First-principles data

Compound, Symmetry, System, Method, Remark, Surface energy [J/m^2], experiment
HfGeO4, Cmmm, "(100) surface, 9.9 Å film", BLYP, doubtful: it includes the strain energy of another functional's geometry, 0.8, -
As1 Ta1 (100), "I41md, #109", 3.4 Å thick film, PET-OMAD-S (machine-learned potential), -, 2.0, -
orthorhombic MoGe2 (100), -, 9.5 Å thick film, PET-MAD-S 1.6 (machine-learned potential), -, 1.7, -
O2 Zr1 (100), "Pca21, #29", 10.6 Å thick film, AM05, doubtful: it includes the strain energy of another functional's geometry, 1.4, "O2 Zr1 (amorphous): mean surface energy 0.5 J/m² (surface in air, drop solution calorimetry)"
Cd1 Ni1 Pt2 (010), "C2/m, #12", 4.1 Å thick film, r²SCAN, doubtful: it includes the strain energy of another functional's geometry, 1.8, -
A7 Sb (11-20), -, 8.8 Å thick film, DFT-LDA, doubtful: it includes the strain energy of another functional's geometry, 0.5, -
antifluorite Li2Se, Fm-3m, "(111) surface, 6.9 Å film", PBEsol+D3, -, 0.6, -
Co1 Fe1 Ni2 (110), "Pmm2, #25", 6.1 Å thick film, PET-OMat-S (machine-learned potential), -, 2.1, -
As1 Ga1 In1 N1 (11-20), "P3m1, #156", 5.6 Å thick film, r²SCAN, doubtful: it includes the strain energy of another functional's geometry, 0.2, -
Mo1 N2 Ti1 (10-10), "P-3m1, #164", 9.8 Å thick film, GGA-PBEsol, -, 2.2, -
Cd1 Ge1 Te4 Tl2 (100), "I-42m, #121", 8.3 Å thick film, PW91, doubtful: it includes the strain energy of another functional's geometry, 0.2, -
Ru3 Ta1 (111), "Pm-3m, #221", 8.9 Å thick film, r²SCAN, doubtful: it includes the strain energy of another functional's geometry, 2.5, -